Rh3Cu (R-3m) was studied in MACE-MPA-0 (machine-learned potential) (remark: without LO-TO splitting), where its ω_max(Γ) equals 226 cm^-1. a (101)-oriented Ca3Al2O6 surface (I4/mmm) (10.8 Å film) was studied in HISS, where its calculated VBM–CBM gap equals 4.89 eV. Within r2SCAN meta-GGA, C_O in La5Sn3O (P6_3/mcm) (1 in 4) is found to have an a-axis lattice constant of 9.462 angstrom, a lattice parameter c of 6.895 angstrom, an average nearest-neighbor distance at the 6-coordinate dopant site of 2.671 angstrom and a relative variation of the volume per atom of 1.374 %. Within AM05, ordered ZnSn0.25Ge0.25Si0.5As2 (P1) is found to have a density of states within about 0.4 eV of the Fermi energy of 0.103 states/eV per atom. CoPtCu (I4mm) was studied in EAM (force field), where its lowest q = 0 optical phonon frequency ν_opt (minus sign if imaginary) equals 121.7 cm^-1. Rh_Si in TaSi2 (P3_112) (1 in 18) was studied in OFR2 (remark: doubtful: it includes the strain energy of another functional's geometry), where its energy of substitution equals 0.88 eV. a (100)-oriented Mg3Rh2Zn4 surface (C2/m) (12.5 Å film) was studied in SevenNet-l3i5 (machine-learned potential), where its surface formation energy equals 1.14 J/m^2. Within HSE06 hybrid DFT, ordered LiAl0.5Ga0.5Se2 (P-42m) is found to have an atomic volume of 23.0 Å³/atom. Within HSE06 hybrid DFT, Nb_Ti in ordered Zr0.5Ti0.5SiO4 (Cm) (1 in 4) (remark: doubtful: it includes the strain energy of another functional's geometry) is found to have an energy of substitution of 2.24 eV. Pd5AuInBi (Immm) was studied in DFT (PBEsol), where its enthalpy of mixing ΔH_mix from the I4/mmm end members Pd5AuIn2 and Pd5AuBi2 equals -15.96 meV/atom. Within DFT (PBEsol), a (010)-oriented ordered Sr0.5Ca0.5O2 surface (C2/m) (9.5 Å film) is found to have an electron affinity (EA) of 1.61 eV. a (010)-oriented Yb2OS2 surface (P2_1/c) (13.4 Å film) was studied in DFT (PBEsol) (remark: 4f levels left out), where its electron affinity (EA) equals 3.40 eV. Mn8Ga3Ge (Amm2) was studied in r2SCAN meta-GGA (remark: doubtful: the average over energy may be far from the value at the Fermi level itself, and can even change the other way), where its density of states within about 0.4 eV of the Fermi energy equals 0.661 states/eV per atom. Within HISS, Au3Ag2Sn3 (P6_3/mcm) is found to have a density of states within about 0.4 eV of the Fermi energy of 0.272 states/eV per atom. Within DFT (PBEsol), Sc3HfN4 (Cmmm) is found to have a density of states within about 0.4 eV of the Fermi energy of 0.157 states/eV per atom. Within r2SCAN meta-GGA, Zr3ZnO (Cmcm) is found to have an a-axis lattice constant of 3.405 angstrom, a lattice constant b of 11.23 angstrom, a lattice parameter c of 8.857 angstrom, a mass density of 6.963 g/cm3, an average nearest-neighbour interatomic distance of 2.385 angstrom and an average bond length from Zr to its 2 closest atoms of 2.285 angstrom. a (101)-oriented FeRh5Ga4 surface (P4/mmm) (11.7 Å film) was studied in HSE06 hybrid DFT, where its total magnetic moment per atom equals 0.41 Bohr magnetons per atom. Sr3TiFe2O9 (P-3m1) was studied in r2SCAN+rVV10, where its density of states within about 0.4 eV of the Fermi energy equals 0.088 states/eV per atom, its electron spin polarization in an energy window around EF equals 58.17 % and its maximum atom-resolved spin moment equals 3.331 Bohr magnetons. A slab model of the (110) surface of Hf5In3 (about 11 Å thick ({100} on the underlying cubic axes)) was studied in DFT (PBEsol), where its a-axis lattice constant equals 4.346 angstrom, its lattice constant b equals 17.97 angstrom, its average nearest-neighbour interatomic distance equals 3.021 angstrom and its z_max − z_min of the atomic positions equals 8.932 angstrom. Within DFT-LDA, a (10-10) slab of kotulskite (PdTe) (P6_3/mmc) (10.8 Å film) is found to have a density of states within about 0.2 eV of the Fermi energy of 0.471 states/eV per atom. Within r2SCAN meta-GGA, Cs3Ag3AsP (R3m) is found to have a shear sound speed (polycrystalline) of 1.228 km s⁻¹ and a θD^el of 128.4 K. Within HSE06 hybrid DFT, neutral V_Mo (site 3 of 3) in Nb6Mo5Mn (Immm) (24-atom cell) is found to have a density of states within about 0.4 eV of the Fermi energy of 0.640 states/eV per atom. Ta_Hf in Hf2CrB6 (P-31m) (1 in 6) was studied in DFT (PBEsol), where its energy of substitution equals 0.61 eV. Within HSE06 hybrid DFT, a (100)-oriented BaMgO2 surface (P4/nmm) (7.8 Å film) is found to have a surface formation energy of 0.88 J/m^2. Within r2SCAN meta-GGA, a neutral Ag vacancy in Ag2Cu7 (P-31m) (27-atom cell) is found to have an average outward relaxation of the first-neighbor shell around the defect of -0.055 angstrom and a greatest distance moved by any host atom of 0.271 angstrom. A sheet of Ti2SiAsTe2 (P-4m2) (3 layers) was studied in r2SCAN+D3(BJ), where its density of states within about 0.2 eV of the Fermi energy equals 0.327 states/eV per atom. Within optB86b-vdW, a (100)-oriented Mg6RhAg surface (I4/mmm) (11.4 Å film) (remark: doubtful: it includes the strain energy of another functional's geometry) is found to have a surface formation energy of 1.04 J/m^2. Ti3V3Pt2 (R32) was studied in DFT (PBEsol), where its ΔHf equals -0.59 eV atom⁻¹. Within SG4, the (100) surface of Ti3Ru (Immm) (9.2 Å film) is found to have a work function φ of 3.44 eV. a (11-20)-oriented ordered Ba0.5Sr0.25Ca0.25 surface (R3m) (8.3 Å film) was studied in SevenNet-l3i5 (machine-learned potential) (remark: doubtful: the cells may differ in a second way, such as a distortion that only some of them made, so their differences needn't come from the stated change), where its surface formation energy equals 0.18 J/m^2. Within r2SCAN meta-GGA, neutral Ta_W in Ta3W2N5 (P-6m2) (40-atom cell, from the pure elements) is found to have a ΔEf of -2.73 eV. Within SevenNet-l3i5 (machine-learned potential), ordered Sn0.2Ge0.8 (I4_1/a) is found to have an elastic constant C44 of 21.34 GPa, a Poisson's ratio (Voigt–Reuss–Hill average) of 0.337, a Vickers hardness HV from an empirical formula of 3.046 GPa, a polycrystalline longitudinal sound velocity of 3.950 km s⁻¹, a shear sound speed (polycrystalline) of 1.960 km s⁻¹ and a θD^el of 221.4 K.